Calculated properties

We ran r2SCAN on an added carbon atom in amorphous Ta50Si20N30 (in one cell, at the most stable site, with nearby atoms Ta 2.11, Ta 2.11, Ta 2.19, Ta 2.25, Ta 2.43, Ta 2.44 Å away) (remark: a learned potential made the glass) and found that its vibrational frequency of C in the fixed host (lowest of three modes) is 413 cm⁻¹, its vibrational frequency of C in the fixed host (middle of three modes) is 567 cm⁻¹ and its vibrational frequency of C in the fixed host (highest of three modes) is 728 cm⁻¹.

When interstitial C in the subsurface of Si/Ti-terminated Ti5Si3(0001) (2.1 C atoms/nm², most stable site 2.15 to 4.3 Å deep) is calculated with rev-vdW-DF2, the vibrational frequency of C in the fixed host (lowest of three modes) is 525 cm⁻¹, the vibrational frequency of C in the fixed host (middle of three modes) is 540 cm⁻¹ and the vibrational frequency of C in the fixed host (highest of three modes) is 541 cm⁻¹.